DFT results

formula & space group & system & method & remark & result \\
\hline
rhombohedral Nb-W-Mo compound Nb2W3Mo2 & #160 & - & PBE & - & electronic DOS in a window of about ±0.4 eV centered on the Fermi energy 0.467 states/eV per atom \\
In2Al3As5 & C2 & - & PET-MAD-S 1.6 (machine-learned potential) & - & bulk modulus B 63 GPa \\
trigonal titanium tin sulfide TiSnS4 & #164 & neutral S vacancy defect (next to 3 Sn), 24-atom supercell & PBE+D3(BJ) & - & mean radial displacement of the defect's first coordination shell (positive outward) -0.045 Å; displacement d_max of the most displaced host atom 0.770 Å \\
ZrN & P63/mmc & neutral N vacancy, under +1.5% of biaxial strain in the (0001) plane, 36-atom cell, Zr-rich & rSCAN & doubtful: it includes the strain energy of another functional's geometry & ΔEf -0.27 eV \\
rhombohedral Co-Ag compound CoAg & #166 & (11-20) surface, d_slab = 5.4 Å & PBE & - & E_vac − EF 4.23 eV \\
orthorhombic Mg4GeSiO8 & #46 & neutral O vacancy defect (site 5 of 6), 28-atom supercell, elemental reference states & r²SCAN & doubtful: it includes the strain energy of another functional's geometry & ΔEf 7.34 eV \\
Ta2AgAl5 & P4/mmm & Cu substituting for Ag, 1 in 4 & revPBE & doubtful: it includes the strain energy of another functional's geometry & substitution energy E_sub -0.93 eV \\
orthorhombic magnesium cadmium zinc oxide MgCdZn2O4 & #38 & (0 1 0) surface, d_slab = 3.9 Å & LDA & - & surface energy 2.89 J/m2 \\
tetragonal beryllium zinc oxide BeZnO2 & #122 & (1 1 0) surface, d_slab = 6.1 Å & SevenNet-0 (machine-learned potential) & - & surface energy 1.02 J/m2 \\
tetragonal Cu-Ni compound CuNi & #123 & (1 1 0) surface, d_slab = 3.5 Å & PBE & doubtful: it includes the strain energy of another functional's geometry & surface energy 1.85 J/m2 \\
Y2Sc3N5 & C2/m & - & PBEsol & - & a-axis lattice constant 10.32 Å; b-axis lattice constant 4.652 Å; c 7.310 Å \\
In2Ga4SeS5 & - & sheet & LDA & doubtful & electron affinity 4.59 eV \\
orthorhombic HfTiGe2Si2 & #22 & (1 1 0) surface, d_slab = 6.5 Å & PBE & - & surface energy 1.48 J/m2 \\
SC16 aluminum arsenide & - & neutral Al vacancy defect, 32-atom supercell, Al-rich conditions & PBE+D3 & doubtful: it includes the strain energy of another functional's geometry & ΔEf 2.74 eV \\
monoclinic Pb2Ge2TeSe3 & #8 & - & PET-MAD-S 1.6 (machine-learned potential) & - & heat of formation -0.37 eV/atom \\
Al5P2As3 & Imm2 & neutral Al-on-As antisite (site 2 of 2), 30-atom cell & PBE+D3 & doubtful: the moment doesn't fit the electron count, so bands are partly filled on this k-mesh & total spin moment per cell 1.667 μ_B; max. atomic spin moment ms 0.158 μ_B \\